DFT results

When a TiTaAl₆(010) slab in C2/m, No. 12 (thickness t = 3.8 Å) is calculated with PBEsol, the ⟨d_NN⟩ is 2.664 Å, the extent of the slab's atomic coordinates along the surface normal is 2.090 Å and the smallest interatomic separation is 2.623 Å.
We ran PBEsol on a TaCu(11-20) slab in R-3m, No. 166 (thickness t = 5.5 Å) and found that its ⟨d_NN⟩ is 2.547 Å, its extent of the slab's atomic coordinates along the surface normal is 3.873 Å and its smallest interatomic separation is 2.493 Å.
We ran PBEsol on the (100) surface of Fe2As in P4/nmm (3.6 Å film) and found that its ⟨d_NN⟩ is 2.358 Å, its extent of the slab's atomic coordinates along the surface normal is 2.645 Å and its smallest interatomic separation is 2.289 Å.
We ran PBEsol on a gallium antimonide(100) slab in I-4m2, No. 119 (thickness t = 16.3 Å) and found that its ⟨d_NN⟩ is 2.798 Å, its extent of the slab's atomic coordinates along the surface normal is 14.06 Å and its smallest interatomic separation is 2.783 Å.
We ran LDA on a ZrTiGeSi₃(100) slab in C2, No. 5 (thickness t = 8.6 Å) and found that its ⟨d_NN⟩ is 2.516 Å, its extent of the slab's atomic coordinates along the surface normal is 6.706 Å and its smallest interatomic separation is 2.401 Å.
We ran PBE on the (110) surface of Ta2MoCo in Fm-3m (8.9 Å film) and found that its ⟨d_NN⟩ is 2.634 Å, its extent of the slab's atomic coordinates along the surface normal is 6.600 Å and its smallest interatomic separation is 2.554 Å.
We ran PBEsol on a Ba₂LaTaO₆(010) slab in C2/m, No. 12 (thickness t = 9.1 Å) and found that its ⟨d_NN⟩ is 2.140 Å, its extent of the slab's atomic coordinates along the surface normal is 8.483 Å and its smallest interatomic separation is 1.872 Å.
When a sheet of AsSbCl3I3 in P3 (2 layers) is calculated with r²SCAN+D3(BJ), the ⟨d_NN⟩ is 2.501 Å, the geometric thickness (center to center of the outermost atoms) is 9.813 Å and the average interlayer spacing is 6.493 Å.
We ran PBEsol on a 2D form of Sn₂ZrPtS₄Se₄ and found that its ⟨d_NN⟩ is 2.510 Å, its geometric thickness (center to center of the outermost atoms) is 3.332 Å, its cell length a is 7.292 Å, its b is 12.84 Å, its mean Pt–neighbor distance (6 nearest neighbors) is 2.440 Å and its mean Zr–neighbor distance (6 nearest neighbors) is 2.620 Å.
We ran PBE on a GaBAs₂(11-20) slab in R3m, No. 160 (thickness t = 7.5 Å) and found that its ⟨d_NN⟩ is 2.167 Å, its extent of the slab's atomic coordinates along the surface normal is 6.649 Å and its smallest interatomic separation is 2.053 Å.
When the (110) surface of RuGe in Pm-3m (4.3 Å film) is calculated with PBE, the ⟨d_NN⟩ is 2.597 Å, the extent of the slab's atomic coordinates along the surface normal is 2.226 Å and the smallest interatomic separation is 2.597 Å.
We ran PBE on a HP3-silicon disulfide(110) slab (thickness t = 6.0 Å) and found that its ⟨d_NN⟩ is 2.057 Å, its extent of the slab's atomic coordinates along the surface normal is 5.991 Å and its smallest interatomic separation is 1.952 Å.
We ran PBEsol on a Ca₂Cl₃Br(11-20) slab in P-6m2, No. 187 (thickness t = 4.7 Å) and found that its ⟨d_NN⟩ is 2.654 Å, its extent of the slab's atomic coordinates along the surface normal is 4.175 Å and its smallest interatomic separation is 2.584 Å.
We ran PBE on GeSiO₄ in P2₁, No. 4 (remark: doubtful) and found that its ⟨d_NN⟩ is 1.673 Å.
We ran r2SCAN on an antifluorite sodium sulfide(111) slab in Fm-3m, No. 225 (thickness t = 7.5 Å) and found that its ⟨d_NN⟩ is 2.803 Å, its extent of the slab's atomic coordinates along the surface normal is 5.496 Å and its smallest interatomic separation is 2.791 Å.
When a L12 cerium trialuminide(111) slab (thickness t = 9.9 Å) is calculated with r2SCAN, the ⟨d_NN⟩ is 2.880 Å, the extent of the slab's atomic coordinates along the surface normal is 7.614 Å and the smallest interatomic separation is 2.757 Å.
When a LiLaSb₂(100) slab in P4/nmm, No. 129 (thickness t = 6.5 Å) is calculated with PBEsol, the ⟨d_NN⟩ is 2.884 Å, the extent of the slab's atomic coordinates along the surface normal is 4.512 Å and the smallest interatomic separation is 2.624 Å.
We ran PBE+D3(BJ) on a 2D form of HfSn₂S₆ in R-3, No. 148 (layer count 1) and found that its ⟨d_NN⟩ is 2.574 Å, its geometric thickness (center to center of the outermost atoms) is 2.954 Å and its cell length a is 6.335 Å.
We ran PBE+D3(BJ) on a 2D form of bismuth bromide in P-31m, No. 162 (layer count 1) and found that its ⟨d_NN⟩ is 2.891 Å, its geometric thickness (center to center of the outermost atoms) is 3.356 Å and its cell length a is 7.165 Å.
When an In₂Al₃P₄As(100) slab in Imm2, No. 44 (thickness t = 8.0 Å) is calculated with PBEsol, the ⟨d_NN⟩ is 2.392 Å, the extent of the slab's atomic coordinates along the surface normal is 6.973 Å and the smallest interatomic separation is 2.325 Å.
We ran r2SCAN on the (100) surface of LaBC in I4mm (6.0 Å film) and found that its ⟨d_NN⟩ is 1.774 Å, its extent of the slab's atomic coordinates along the surface normal is 4.319 Å and its smallest interatomic separation is 1.389 Å.
When a sheet of HfS3 in P21/m (2 layers) is calculated with PBE+D3(BJ), the ⟨d_NN⟩ is 2.343 Å, the geometric thickness (center to center of the outermost atoms) is 14.74 Å and the average interlayer spacing is 8.854 Å.
We ran PBE on a B1 lithium chloride(001) slab (thickness t = 12.9 Å) and found that its ⟨d_NN⟩ is 2.524 Å, its extent of the slab's atomic coordinates along the surface normal is 10.43 Å and its smallest interatomic separation is 2.453 Å.
We ran PBE on a t-zirconia(100) slab (thickness t = 9.1 Å) and found that its ⟨d_NN⟩ is 2.059 Å, its extent of the slab's atomic coordinates along the surface normal is 7.372 Å and its smallest interatomic separation is 2.009 Å.